First-principles data

We ran PET-OMat-S (machine-learned potential) on a 2D sheet of indium monosulfide and found that its minimum optical phonon frequency ω_min at the Γ point (imaginary modes negative) is 35.73 cm^-1.
When Bi3SbTe6 (space group Cm) is calculated with HSE06@PBE, the calculated E_g (direct) is 0.431 eV.
We ran DFT (PBEsol) on Ti3Mo3C2P4 (space group P-3m1) and found that its stiffness matrix element C33 is 446.3 GPa, its stiffness matrix element C44 is 132.8 GPa, its Poisson's ratio (Hill) is 0.255, its longitudinal acoustic velocity (polycrystalline average) is 7.869 km/s, its aggregate shear-wave velocity V_S is 4.515 km/s and its Debye temperature (elastic) is 634.9 K.
We ran DFT (PBEsol) on Y2InGaO6 (space group R3) and found that its density is 6.027 g/cc, its mean nearest-neighbour distance is 2.073 Å, its lattice constant a is 5.502 Å, its lattice parameter c is 14.45 Å and its average Y-site bond length (6 nearest neighbors) is 2.270 Å.